Calculated properties

Calculations on Zn on Al's site next to Zr on Al's site in α-Al2O3 in R-3c (charge +1, spin 1/2, about C1 symmetry, nucleus: Zr with 6 O at 1.96 to 2.19 Å, part of the defect, 4.28 Å from the atom with the most spin) with PBEsol on HSE06 geometries (remark: the isotropic part is numerically unsure by about 3 MHz; the isotropic part lacks core polarization) yield an isotropic component of the ⁹¹Zr hyperfine tensor of 0.36 MHz.